Computed values

| Formula | Symmetry | Functional | Remark | Heat of formation [eV/atom] |
|---|---|---|---|---|
| orthorhombic AlRu4Ta3 | No. 65 | HSE06 | doubtful: it includes the strain energy of another functional's geometry | -0.69 |
| monoclinic HfMgAsP | No. 10 | HSE06 | - | -0.96 |
| orthorhombic W2Ta | No. 65 | r2SCAN | - | -0.10 |
| tetragonal NbHf2Ge | No. 123 | PBEsol | - | -0.38 |
| LuIrSi3 | I4mm | PBEsol | - | -0.76 |
| tetragonal ordered In0.2Ga0.8P | No. 82 | r2SCAN | - | -0.49 |
| rhombohedral ZnHg2Sn2S5 | No. 160 | PBEsol | - | -0.27 |
| tetragonal CdCuAgSiTe4 | No. 82 | HSE06 | - | -0.29 |
| Cu3Sn2Pb | R32 | N12 | - | 0.03 |
| tetragonal PbSn8Ge | No. 83 | r2SCAN | - | 0.25 |
| cubic IrTiGe | No. 216 | r2SCAN | - | -0.73 |
| orthorhombic MoMg3N4 | No. 31 | vdW-DF2 | - | -1.24 |